According to r2SCAN ΔSCF, O on P's site next to P on In's site in zinc-blende InP in F-43m (charge +3, atom: O with 1 P at 1.52 Å, part of the defect) (remark: such values missed their lab check; one k-point can split like atoms by about 0.3 eV) has an O 1s binding energy minus that of oxygen substituting for phosphorus in charge state +1 of 0.70 eV, an initial-state contribution to the O 1s core-level shift relative to substitutional O on the P site in charge state +1 of -0.35 eV and a final-state component of the O 1s CLS (vs. O_P with q = +1) of 1.05 eV.
At the PBEsol ΔSCF on r2SCAN geometries level, an O atom (bonded to 3 Al at 1.82 to 1.88 Å; 2.8 Å from the defect's centre; 3.3 Å into the amorphous Al2O3 from the electrode's outer plane) at interstitial O (1.3 Å outside the electrode's outer plane) in a stack of amorphous Al₂O₃ sandwiched between W(110) electrodes with 6.2 additional O atoms/nm² (remark: atoms' shifts narrowly missed their lab check; one small model of the interface; the stack has a lower, rebuilt form; the shift's zero is unsure by a few tenths of an eV) shows a ΔEB(O 1s) relative to the mean EB 3 to 5.5 Å from the metal in amorphous Al₂O₃ without the defect of -0.41 eV, a frozen-orbital (initial-state) contribution to the O 1s BE shift relative to the mean line of defect-free amorphous Al₂O₃ at 3–5.5 Å from the metal of -0.25 eV and a total minus initial-state O 1s binding-energy shift, both referenced to the average 3–5.5 Å from the metal in amorphous Al₂O₃ without the defect of -0.16 eV.
According to r2SCAN ΔSCF, N on O's site next to interstitial H in alpha-quartz GeO2 in P3121 (charge 0, atom: O with 2 Ge at 1.76 to 1.77 Å, 2.2 Å from the defect) (remark: such values missed their lab check) has an O 1s binding energy shift with respect to the pristine bulk of 0.14 eV, an initial-state contribution to the O 1s core-level shift relative to the perfect crystal of 0.18 eV and a screening contribution to the O 1s binding-energy shift with respect to the pristine crystal of -0.04 eV.
At the r2SCAN ΔSCF level, an O atom (neighbours Ga at 1.88 Å (which has 4 O), Zn at 1.97 Å (4 O), Zn at 2.02 Å (4 O), Zn at 2.42 Å (5 O)) in amorphous Ga-Zn oxide (Ga:Zn = 1:2) (defect-free, quenched sample 7) (remark: not checked against measurements; a learned potential made the glass) shows a ΔEB(O 1s) with respect to the pristine-film O average of -0.27 eV.
At the PBEsol ΔSCF on HSE06 geometries level, an O atom (bonded to 1 C at 1.56 Å and 2 Si at 1.71 to 1.76 Å; 1.8 Å from the defect's centre; 0.8 Å into the amorphous SiO2 from the interface) at a Si dangling bond (backed by three C) (charge +1; 0.6 Å into the 4H-SiC from the interface) in a stack of SiO₂/4H-SiC(1-100) stack (remark: atoms' shifts narrowly missed their lab check; one small model of the interface) shows an O 1s core-level shift with respect to the mean binding energy in the interior of a-SiO₂ without the defect of 1.86 eV, an initial-state term of the O 1s XPS chemical shift, measured from the mean peak position within the amorphous SiO₂ layer of the model without the defect of 3.16 eV and a final-state relaxation component of the oxygen 1s photoemission shift from the average line inside the amorphous SiO₂ before the defect is introduced of -1.30 eV.
According to r2SCAN ΔSCF on HSE06 geometries, an O atom (bonded to 3 Al at 1.75 to 1.82 Å; 3.5 Å from the defect's centre; 3.4 Å into the amorphous Al2O3 from the interface) at an O vacancy with added 2 H (charge +2; 0.4 Å into the amorphous Al2O3 from the interface) in a stack of amorphous Al2O3 on amorphous SiO2 (remark: atoms' shifts narrowly missed their lab check; one small model of the interface; includes a wider rearrangement of the stack) has a change in the same atom's O 1s binding energy on introducing the defect of 1.96 eV.
At the HSE06 ΔSCF on r2SCAN geometries level, an O atom (neighbours Ga at 1.93 Å (which has 4 O), In at 2.17 Å (5 O), In at 2.19 Å (5 O), In at 2.20 Å (5 O); 3.79 Å from the defect) at an O vacancy holding one H (charge +1; as H on metal; the missing O was bonded to 3 In; nearest metals In at 2.0 Å, In at 2.5 Å, In at 3.2 Å, In at 3.3 Å and Ga at 3.5 Å) in amorphous In-Ga-Zn oxide (In:Ga:Zn = 3:2:1) (remark: not checked against measurements; a learned potential made the glass; without the cell's charged background, about 0.2 eV higher per unit of positive charge) shows a ΔEB(O 1s) with respect to the pristine-film O average of 0.66 eV.
At the LAK ΔSCF on r2SCAN geometries level, an O atom (neighbours Zn at 1.85 Å (which has 3 O), Zn at 2.03 Å (4 O), Zn at 2.07 Å (4 O), In at 2.18 Å (5 O)) in amorphous In-Ga-Zn oxide (In:Ga:Zn = 1:3:6) (defect-free, quenched sample 8) (remark: not checked against measurements; a learned potential made the glass) shows a ΔEB(O 1s) with respect to the pristine-film O average of -0.02 eV.
According to PBEsol ΔSCF on HSE06 geometries, an O atom (bonded to 3 Hf at 2.00 to 2.22 Å; 2.8 Å from the defect's centre; 1.9 Å into the amorphous HfO2 from the interface) at an O vacancy (charge 0; 0.7 Å into the amorphous In3GaZn2O8 from the interface) in a stack of HfO₂ on In₃GaZn₂O₈ (both amorphous) (remark: atoms' shifts narrowly missed their lab check; one small model of the interface) has an O 1s core-level shift with respect to the mean binding energy in the interior of a-HfO₂ without the defect of 0.25 eV, an initial-state term of the O 1s XPS chemical shift, measured from the mean peak position within the amorphous HfO₂ layer of the model without the defect of 0.36 eV and a final-state relaxation component of the oxygen 1s photoemission shift from the average line inside the amorphous HfO₂ before the defect is introduced of -0.11 eV.
According to HSE06 ΔSCF, an O atom (bonded to 1 H at 1.02 Å and 2 Ga at 1.86 to 2.02 Å; bonded to the added H; 4.2 Å into the amorphous InGaZnO4 from the interface) at a Ga vacancy with added H (charge -2; 3.0 Å into the amorphous InGaZnO4 from the interface) in a stack of amorphous SiO2 on amorphous InGaZnO4 (remark: atoms' shifts narrowly missed their lab check; one small model of the interface; includes a wider rearrangement of the stack) has an O 1s core-level shift with respect to the mean binding energy in the interior of a-InGaZnO₄ without the defect of 0.76 eV.
According to PBEsol ΔSCF on HSE06 geometries, an O atom (bonded to 1 H at 0.97 Å, 1 Zn at 2.04 Å and 2 In at 2.27 to 2.36 Å; bonded to the added H; 7.0 Å into the amorphous InGaZnO4 from the interface) at an O vacancy with added 2 H (charge +4; 6.3 Å into the amorphous InGaZnO4 from the interface) in a stack of Al₂O₃ on InGaZnO₄ (both amorphous) (remark: atoms' shifts narrowly missed their lab check; one small model of the interface; includes a wider rearrangement of the stack; an unsure alignment; the passivant doesn't stay bonded at the defect) has an O 1s core-level shift with respect to the mean binding energy in the interior of a-InGaZnO₄ without the defect of 1.83 eV, an initial-state term of the O 1s XPS chemical shift, measured from the mean peak position within the amorphous InGaZnO₄ layer of the model without the defect of 1.21 eV and a final-state relaxation component of the oxygen 1s photoemission shift from the average line inside the amorphous InGaZnO₄ before the defect is introduced of 0.62 eV.
According to r2SCAN ΔSCF on HSE06 geometries, an O atom (bonded to 2 Ga at 1.84 to 1.93 Å and 1 In at 2.16 Å; 1.5 Å from the defect's centre; 6.6 Å into the amorphous InGa3Zn2O8 from the interface) at an O vacancy (charge +2; 6.5 Å into the amorphous InGa3Zn2O8 from the interface) in a stack of amorphous Al2O3 on amorphous InGa3Zn2O8 (remark: atoms' shifts narrowly missed their lab check; one small model of the interface; includes a wider rearrangement of the stack; atoms move off their sites) has a change in the same atom's O 1s binding energy on introducing the defect of 0.51 eV.
According to PBEsol ΔSCF on HSE06 geometries, an O atom (bonded to 3 Al at 1.73 to 1.88 Å; 1.8 Å from the defect's centre; 4.8 Å into the amorphous Al2O3 from the interface) at an O vacancy (charge +2; 4.2 Å into the amorphous Al2O3 from the interface) in a stack of amorphous ZrO2 on amorphous Al2O3 (remark: atoms' shifts narrowly missed their lab check; one small model of the interface; includes a wider rearrangement of the stack; includes this model's interface dipole) has an O 1s core-level shift with respect to the mean binding energy in the interior of a-ZrO₂ without the defect of 1.40 eV, an initial-state term of the O 1s XPS chemical shift, measured from the mean peak position within the amorphous ZrO₂ layer of the model without the defect of 0.09 eV and a final-state relaxation component of the oxygen 1s photoemission shift from the average line inside the amorphous ZrO₂ before the defect is introduced of 1.31 eV.
At the LAK ΔSCF on r2SCAN geometries level, an O atom (neighbours Zn at 2.01 Å (which has 4 O), In at 2.09 Å (4 O), In at 2.24 Å (5 O), In at 2.30 Å (6 O); 2.6 Å from the defect) at an O vacancy holding one H (charge +1; as H on metal; the missing O was bonded to 3 In and 1 Zn; nearest metals Zn at 2.0 Å, In at 2.3 Å, In at 2.4 Å, In at 2.8 Å and In at 2.8 Å) in non-crystalline In–Ga–Zn oxide with [In]:[Ga]:[Zn] = 5:1:6 (remark: not checked against measurements; a learned potential made the glass; without the cell's charged background, about 0.2 eV higher per unit of positive charge) shows a ΔEB(O 1s) with respect to the pristine-film O average of 0.56 eV.
According to r2SCAN ΔSCF on r2SCAN+rVV10 geometries, an O atom (in C4H8O; bonded to C, and to Ti of the surface; accepting an H bond from O) of reacted butanal (turned into C4H9O2 (with OH from the slab, on Ti)) on hydroxylated anatase TiO2(001), with 4.7 terminal OH per nm² (coverage 0.78 per nm²) (remark: not checked against measurements; the real surface's full reconstruction is left out; other products may be lower) has a core-level O 1s binding-energy shift (relative to O bonded to C in gaseous butanal) of -1.37 eV, an initial-state part of the O 1s shift (relative to O bonded to C in gaseous butanal) of 1.14 eV and a final-state (screening) part of the O 1s shift (relative to O bonded to C in gaseous butanal) of -2.51 eV.
According to PBEsol ΔSCF on HSE06+D3(BJ) geometries, an O atom (bonded to 4 Hf at 2.06 to 2.44 Å; 4.2 Å from the defect's centre; 4.0 Å into the amorphous HfO2 from the other interface) at an O vacancy (charge +2; 6.1 Å into the amorphous HfO2 from the interface) in a stack of single-layer MoS₂ with an amorphous HfO₂ overlayer (remark: atoms' shifts narrowly missed their lab check; one small model of the interface; includes a wider rearrangement of the stack) has a change in the same atom's O 1s binding energy on introducing the defect of 0.81 eV, a ΔEB^initial(O 1s) vs. the same atom without the defect of 0.89 eV and a core-hole screening contribution to the O 1s shift with respect to the same atom in the absence of the defect of -0.08 eV.